| compound | case | theory | remark | initial-state O 1s core-level shift (CLS) from the mean O binding energy in the defect-free film [eV] | initial-state contribution to the O 1s binding energy shift, referenced to the same atom with no defect present [eV] |
|---|---|---|---|---|---|
| In-Zn-O in the amorphous phase (In:Zn at. ratio 5:1) | O atom (bonded to 4 In; 3.18 Å from the defect) at an O vacancy holding one H (charge +1; as H on metal; the missing O was bonded to 1 In and 2 Zn; nearest metals Zn at 1.8 Å, Zn at 1.9 Å, In at 2.0 Å, In at 3.2 Å and In at 3.7 Å) | DFT-r2SCAN | not checked against measurements; a learned potential made the glass; without the cell's charged background, about 0.2 eV higher per unit of positive charge; with the core hole its sign may differ | 0.36 | 0.04 |
| amorphous In-Zn oxide (In:Zn = 1:2) | O atom (bonded to 1 In and 3 Zn; 3.90 Å from the defect) at interstitial H (charge +1; as a hydroxyl; nearest metals In at 2.5 Å, In at 2.5 Å, In at 2.6 Å, In at 2.7 Å and In at 3.5 Å) | DFT-r2SCAN | not checked against measurements; a learned potential made the glass; includes a lasting rearrangement of the glass; without the cell's charged background, about 0.2 eV higher per unit of positive charge; with the core hole its sign may differ | 0.00 | -0.31 |